compound  case  method  remark  C_Q(⁶⁷Zn) [MHz]
amorphous InGaZnO4 of low density (5.24 g/cm³)  Zn atom (bonded to 4 O at 1.95 to 2.03 Å), defect-free, quenched sample 6  LAK on r²SCAN geometries  such values missed their lab check; a learned potential made the glass; the sign means little, as η is near 1  -14.2